Simulation summary

r2SCAN run on Ga2Cu3 (C2/m) finished: mean density of states in a window of roughly ±0.2 eV centred on EF = 0.255 states/eV per atom, arithmetic mean of the Voigt and Reuss shear moduli = 42.09 GPa, aggregate Young's modulus Y (VRH) = 113.7 GPa, unscreened plasma energy averaged over polarisation directions = 8.405 eV, mean ρ0 × λ over crystal directions = 8.386 10⁻¹⁶ Ω m², Poisson's ratio νH in the Hill approximation = 0.351
PBEsol+SOC run on InCo (Pm-3m) finished: mean density of states in a window of roughly ±0.2 eV centred on EF = 0.710 states/eV per atom, largest local magnetic moment (spin contribution) = 0.464 Bohr magnetons, largest single-atom μ_orb (magnitude) = 0.028 Bohr magnetons
LDA run on GaTa4C2As (P-6m2) finished: mean density of states in a window of roughly ±0.2 eV centred on EF = 0.303 states/eV per atom
optB86b-vdW run on GaPdIr2 (P4/mmm) finished: mean density of states in a window of roughly ±0.2 eV centred on EF = 0.780 states/eV per atom, average electron speed at the Fermi level = 3.535 10⁵ m/s
LDA (VWN) run on Mo2ZrCN2 (P3m1), on the lattice of Hf2ZrCN2 finished: mean density of states in a window of roughly ±0.2 eV centred on EF = 0.662 states/eV per atom
WC run on beta-molybdenum monoboride (Cmcm), +1.2% biaxial strain in the (100) plane finished: mean density of states in a window of roughly ±0.2 eV centred on EF = 0.464 states/eV per atom, average electron speed at the Fermi level = 5.760 10⁵ m/s
PBEsol run on CoTe2 (P-3m1) finished: mean density of states in a window of roughly ±0.2 eV centred on EF = 0.504 states/eV per atom, unscreened plasma energy averaged over polarisation directions = 4.800 eV, ωp (basal plane) = 5.306 eV, Drude plasma frequency for light polarized along c = 3.582 eV, mean ρ0 × λ over crystal directions = 13.73 10⁻¹⁶ Ω m², basal-plane resistivity scaling figure of merit (ρ0λ) = 11.19 10⁻¹⁶ Ω m²
v2-sregTM run on InCr2B2 (Cmmm), +4.5% uniaxial strain along [010] finished: mean density of states in a window of roughly ±0.2 eV centred on EF = 0.732 states/eV per atom
AM05 run on Ru3Zr2Hf (P4/mmm) finished: mean density of states in a window of roughly ±0.2 eV centred on EF = 0.286 states/eV per atom
MS-B86bl run on ZnCuBaAs2 (I-4m2) finished: mean density of states in a window of roughly ±0.2 eV centred on EF = 0.390 states/eV per atom
HSE12 run on Ag4ScHf3 (I4mm) finished: mean density of states in a window of roughly ±0.2 eV centred on EF = 0.430 states/eV per atom
SG4 run on AgLa2Sr (P4mm) finished: mean density of states in a window of roughly ±0.2 eV centred on EF = 1.173 states/eV per atom
N12 run on Zn2Pt4YCa (P-6m2) finished: mean density of states in a window of roughly ±0.2 eV centred on EF = 0.397 states/eV per atom
optB86b-vdW run on ZrTaW2Ge2 (P4mm), on the lattice of ZrTaV2Ge2 finished: mean density of states in a window of roughly ±0.2 eV centred on EF = 0.515 states/eV per atom
LDA run on RuMo3 (P4/mmm), on the lattice of Ta3Ru finished: mean density of states in a window of roughly ±0.2 eV centred on EF = 1.255 states/eV per atom, average electron speed at the Fermi level = 3.192 10⁵ m/s
LDA run on Zn2BaGeSi (I4mm) finished: mean density of states in a window of roughly ±0.2 eV centred on EF = 0.202 states/eV per atom
PBEsol run on PbLiNa2 (F-43m) finished: mean density of states in a window of roughly ±0.2 eV centred on EF = 0.521 states/eV per atom, average electron speed at the Fermi level = 5.457 10⁵ m/s, arithmetic mean of the Voigt and Reuss shear moduli = 8.97 GPa, aggregate Young's modulus Y (VRH) = 23.37 GPa, single-crystal elastic constant C11 = 24.42 GPa, single-crystal elastic constant C12 = 17.39 GPa
HISS run on SnZr3O (Pm-3m) finished: mean density of states in a window of roughly ±0.2 eV centred on EF = 0.741 states/eV per atom
MS2 run on FeV5 (P4/mmm), on the lattice of Ta5Fe (remark: doubtful) finished: mean density of states in a window of roughly ±0.2 eV centred on EF = 1.090 states/eV per atom, spin polarization ratio near the Fermi energy = -12.34 %, largest local magnetic moment (spin contribution) = 2.759 Bohr magnetons
SCAN run on Ag3W (Pmmm) finished: mean density of states in a window of roughly ±0.2 eV centred on EF = 0.450 states/eV per atom, average electron speed at the Fermi level = 4.911 10⁵ m/s
optB86b-vdW run on Ni2PdCo2 (C2/m) finished: mean density of states in a window of roughly ±0.2 eV centred on EF = 1.152 states/eV per atom, spin polarization ratio near the Fermi energy = -74.74 %, largest local magnetic moment (spin contribution) = 1.724 Bohr magnetons
rev-vdW-DF2 run on Al2Ti (Cmmm) finished: mean density of states in a window of roughly ±0.2 eV centred on EF = 0.445 states/eV per atom
r2SCAN run on TiCo2Pt (P4/mmm), -2.25% biaxial strain in the (001) plane (remark: doubtful) finished: mean density of states in a window of roughly ±0.2 eV centred on EF = 0.473 states/eV per atom, average electron speed at the Fermi level = 3.250 10⁵ m/s, spin polarization ratio near the Fermi energy = -88.99 %, largest local magnetic moment (spin contribution) = 1.422 Bohr magnetons, strain energy per atom = 15.34 meV per atom, average in-plane stress (tensile positive) = -8.720 GPa
vdW-DF2 run on Ga2AuLa (R-3m) finished: mean density of states in a window of roughly ±0.2 eV centred on EF = 0.554 states/eV per atom, average electron speed at the Fermi level = 5.015 10⁵ m/s, unscreened plasma energy averaged over polarisation directions = 4.069 eV, ωp (basal plane) = 4.257 eV, Drude plasma frequency for light polarized along c = 3.663 eV, mean ρ0 × λ over crystal directions = 16.45 10⁻¹⁶ Ω m²